Computed values

We ran rev-vdW-DF2 on an ordered monolayer of the silanetriol C12H28O3Si (O-H* + R-Si(OH)3 → O-Si(OH)2R* + H2O, R = dodecyl) on hydroxylated rutile SnO2(110), with 4.7 terminal OH and 4.7 bridging OH per nm² (4.66 molecules per nm², 2 per cell) (remark: this kind of calculation missed its lab check; sensitive to the slab's thickness; such changes were mostly too negative; the silanes aren't cross-linked; includes a rearrangement of the surface) and found that its change in work function on coating (the step in the vacuum level, with no band bending) is 0.08 eV.